Calculated properties

[rev-vdW-DF2] the reaction cyclo[C(CH2)CCHCHCH]* → cyclo[C(CH)CCHCHCH]* + H* on Si-terminated ZrSi2(021) (axes c < a < b) (remark: the barrier may be far too high, as the path may not begin at the reactant's lowest pose): C-H bond length in the transition state (breaking bond) = 1.78 Å, rigid-slab imaginary frequency at the first-order saddle point, given as a positive number = 978 cm⁻¹, q_Bader(ads) at the TS = -2.06 e, zero-point energy correction to the forward activation energy = -0.19 eV